We ran DFT (r2SCAN) on La9Ru4In5 (110) in I4/mmm, No. 139 (top layer LaIn3, then 4 La and, on the other side, top layer 4 La, then 2 Ru) and found that its γ_avg is 1.02 J/m² and its isotropic part of the mean tensile surface stress is 0.8 N/m.
We ran DFT (r2SCAN) on Sc3Te (001) in Cmcm, No. 63 (top layer ScTe, then Sc and, on the other side, top layer Sc, then Sc) and found that its γ_avg is 1.07 J/m² and its isotropic part of the mean tensile surface stress is 1.1 N/m.
We ran DFT (r2SCAN) on the (001) surface of LaIr2GaSi in P4/nmm (ending in Si over 2 Ir and, on the other side, ending in La over Ir) and found that its γ_avg is 1.55 J/m² and its isotropic part of the mean tensile surface stress is 1.6 N/m.
We ran DFT (r2SCAN) on Mn3FeCo4 (101) in P4/mmm, No. 123 (top layer Fe, then Co and, on the other side, top layer Co, then Mn, Co, Mn, Co and Mn) and found that its γ_avg is 2.49 J/m² and its isotropic part of the mean tensile surface stress is 1.2 N/m.
We ran DFT (r2SCAN) on Ca2CoRhSn4 (100) in Amm2, No. 38 (top layer Sn, then CaCo and, on the other side, top layer Sn, then CaRh) and found that its γ_avg is 0.86 J/m² and its isotropic part of the mean tensile surface stress is 0.8 N/m.
When Sr3Al2P4 (001) in C2/c, No. 15 (top layer a half-occupied layer of Sr, then AlP) is calculated with DFT (r2SCAN), the γ_avg is 0.73 J/m², the energy of occupied surface states above the valence band maximum is 0.43 eV and the isotropic part of the mean tensile surface stress is 0.1 N/m.
We ran DFT (r2SCAN) on Ca2PdPtZn (011) in Imm2, No. 44 (top layer Zn, then Pt and, on the other side, top layer Pd, then Ca) and found that its γ_avg is 1.03 J/m² and its isotropic part of the mean tensile surface stress is 0.6 N/m.
We ran DFT (r2SCAN) on Ba2SrPt (001) in Pnna, No. 52 (top layer 2 Sr, then Pt and, on the other side, top layer Pt, then 2 Ba) and found that its γ_avg is 0.45 J/m² and its isotropic part of the mean tensile surface stress is 0.1 N/m.
When SrMgSi2 (001) in Pnma, No. 62 (top layer a half-occupied layer of Mg, then Si and, on the other side, top layer a half-occupied layer of Mg, then Mg and Si) is calculated with DFT (r2SCAN), the γ_avg is 0.86 J/m² and the isotropic part of the mean tensile surface stress is 1.2 N/m.
We ran DFT (r2SCAN) on the (001) surface of MgZrZnGa in Pmmm (ending in MgZn over ZrGa and, on the other side, ending in ZrGa over MgZn) and found that its γ_avg is 1.34 J/m² and its isotropic part of the mean tensile surface stress is 1.8 N/m.
When SrCa2Zn4 (011) in Immm, No. 71 (top layer Sr, then Zn and, on the other side, top layer Zn, then Ca) is calculated with DFT (r2SCAN), the γ_avg is 0.84 J/m² and the isotropic part of the mean tensile surface stress is 0.1 N/m.
When NiNb3Se6 (10-11) in P6322, No. 182 (top layer Se, then Nb, Se, Se, Nb, Se and Ni and, on the other side, top layer Se, then Nb, Se, Se, Nb, Se, Se, Nb, Se and Ni) is calculated with DFT (r2SCAN), the γ_avg is 1.07 J/m² and the isotropic part of the mean tensile surface stress is 0.3 N/m.
When NdNi2In (101) in Pmma, No. 51 (top layer Nd, then Ni and, on the other side, top layer Ni, then In) is calculated with DFT (r2SCAN), the γ_avg is 1.30 J/m² and the isotropic part of the mean tensile surface stress is 1.4 N/m.
When Zr3NiO (010) in Cmcm, No. 63 (top layer 2 O, then Zr and, on the other side, top layer Zr, then 2 Zr) is calculated with DFT (r2SCAN), the γ_avg is 1.67 J/m² and the isotropic part of the mean tensile surface stress is 0.5 N/m.
When the (111) surface of MgTiIrAl in F-43m (ending in Mg over Al and, on the other side, ending in Ti over Ir) is calculated with DFT (r2SCAN), the γ_avg is 2.00 J/m² and the isotropic part of the mean tensile surface stress is 3.1 N/m.
We ran DFT (r2SCAN) on the (010) surface of V4Si2C in Pbam (ending in V over C and, on the other side, ending in Si over V) and found that its γ_avg is 2.73 J/m² and its isotropic part of the mean tensile surface stress is 0.8 N/m.
When SrAlGe (10-10) in P-6m2, No. 187 (top layer Al, then Ge and, on the other side, top layer Sr, then Ge) is calculated with DFT (r2SCAN), the γ_avg is 0.87 J/m² and the isotropic part of the mean tensile surface stress is 1.3 N/m.
When Hg2ZnS3 (110) in Cmc21, No. 36 (top layer HgZnS, then S and, on the other side, top layer HgS, then HgS) is calculated with DFT (r2SCAN), the γ_avg is 0.28 J/m² and the isotropic part of the mean tensile surface stress is 0.1 N/m.
We ran DFT (r2SCAN) on Cu2HgSnTeS3 (110) in Cm, No. 8 (top layer Hg, then Te and, on the other side, top layer S, then Cu) and found that its γ_avg is 0.46 J/m² and its isotropic part of the mean tensile surface stress is 0.9 N/m.
We ran DFT (r2SCAN) on the (100) surface of Pt4B3 in C2/c (ending in Pt over B and, on the other side, ending in B over Pt) and found that its γ_avg is 1.18 J/m² and its isotropic part of the mean tensile surface stress is 5.0 N/m.
When lonsdaleite elemental silicon (10-11) (top layer Si, then Si) is calculated with DFT (r2SCAN), the γ_avg is 1.59 J/m² and the isotropic part of the mean tensile surface stress is 0.8 N/m. Experimentally, Si (Fd-3m) has a surface energy of 1.23 J/m² ({111} implied).
When Mn2Al9 (001) in P21/c, No. 14 (top layer Al, then 3 Al and, on the other side, top layer Mn, then Al) is calculated with DFT (r2SCAN), the γ_avg is 1.21 J/m² and the isotropic part of the mean tensile surface stress is 1.7 N/m.
When the (010) surface of Ta3VO8 in Cm (ending in Ta3VO8 over Ta3VO8) is calculated with DFT (r2SCAN), the γ_avg is 0.98 J/m² and the isotropic part of the mean tensile surface stress is 0.9 N/m.
When FeCoB2 (111) in Amm2, No. 38 (top layer B, then Fe and, on the other side, top layer B, then Co) is calculated with DFT (r2SCAN), the γ_avg is 2.17 J/m² and the isotropic part of the mean tensile surface stress is 3.5 N/m.